DFT results

We ran rev-vdW-DF2 on Rh(cyclo[CH2CH2CHCHCH2CHCHCH])(EtCp) adsorbed on Rh(100) (remark: a bond is so stretched that an adsorbate may be little more than its pieces) and found that its longest Rh–C bond in the adsorbed species is 2.17 Å.